Calculated properties

When hexagonal Rh3BaB2 in P6/mmm ((0001)-plane biaxial strain: +2%) is calculated with r²SCAN+SOC, the calculated VBM–CBM gap is 0.00 eV.

We ran HSEsol on rhombohedral Lu6TeO12 in R-3 (cell parameters taken from Y6TeO12) and found that its calculated VBM–CBM gap is 4.57 eV.

We ran r2SCAN on orthorhombic SnCu2SiO6 in Pmm2 (under +0.75% shear between [100] and [010]) (remark: not the ground state; doubtful: it relaxed to a cell whose proportions differ from the given one's by over 8%) and found that its minimum optical phonon frequency ω_min at the Γ point (imaginary modes negative) is 29.54 cm⁻¹.

When hexagonal Sn2Au2Ni in P-6m2 is calculated with PET-OMat-S (machine-learned potential), the shear modulus (VRH average) is 18.94 GPa, the VRH Young's modulus is 53.14 GPa, the elastic stiffness c11 is 115.0 GPa, the elastic stiffness c12 is 78.61 GPa, the elastic stiffness c13 is 72.59 GPa and the elastic stiffness c33 is 145.6 GPa.

We ran PBEsol+D3 on cubic Ba3GeO5 in P-43m and found that its average electron effective mass is 0.41 m_0.

We ran vdW-DF2 on TiV2S4Se2 in P-3m1 and found that its density of states N(E) averaged over approximately EF ± 0.2 eV is 0.480 states/eV per atom, its spin polarization near EF is 70.19 % and its maximum site-projected spin moment is 1.140 μB.

We ran MGGAC on tetragonal GeSi7 in P-4m2 and found that its calculated VBM–CBM gap is 1.18 eV.

We ran HSE06+BSE on orthorhombic AlLuMgO4 in Imma and found that its refractive index at 589 nm including excitonic effects is 1.905.